Calculated properties

r²SCAN+rVV10 gives CdZnTe₂(100) [zincblende (110)]/SrCuAs(10-10) a work of separation of 0.55 J/m², a shortest distance across of 2.52 Å and an interface dipole of 0.32 eV.
r²SCAN+rVV10 gives P42/mnm MgF2(110) on Fm-3m VN(100) (remark: an idealized interface; this method failed its lab check) an inverse interface capacitance with frozen ions of 1.8 m²/F and an added equivalent oxide thickness with frozen ions of 0.6 Å.
r²SCAN+rVV10 with dielectric-dependent hybrid r²SCAN band edges gives an AgAlTe₂(103)/CuInTe₂(103) stack, coincidence cell 2 (remark: not checked against measurements) a valence offset (film less substrate) of -0.64 eV and a conduction offset (film less substrate) of 0.87 eV.
HSE06 + spin-orbit coupling gives Hg0.125Cd0.875S0.625Se0.375/MgSe0.6875Te0.3125 on Hg0.4375Mg0.5625Se(110) an electron barrier from the first layer into the second of 1.461 eV, a hole barrier from the first layer into the second of -0.036 eV, a theoretical first layer's gap of 1.437 eV and a theoretical second layer's gap of 2.863 eV.